Compound; Symmetry; Case; Method; Remark; Result
galena (PbS); Fm-3m; interstitial Ni, in the growth that favours it most, with chemical potentials relative to the elements of -0.01 eV for Ni; r2SCAN+rVV10 with HSE06 band edges; "a lower state may be missing; not checked against measurements"; "formation energy with Fermi level at valence band top (charge +2) 0.94 eV; formation energy with Fermi level at valence band top (charge +1) 0.95 eV; formation energy with Fermi level at valence band top (charge 0) 1.30 eV; formation energy with Fermi level in mid gap 1.30 eV"
formation of neutral [Pb(H3SiO4)(OH)(H2O)2] and H⁺ from the [Pb(H3SiO4)(H2O)3]⁺ cation in water; -; ligand, in any protonation state: silicate; r2SCAN-D4/SMD//B3LYP-D4 with no outer waters and a literature proton hydration energy; "the same calculation in ωB97M-V/SMD missed its lab check; the method's mean absolute error on like measurements is 4.0 log units"; pKa at 25 °C 6.3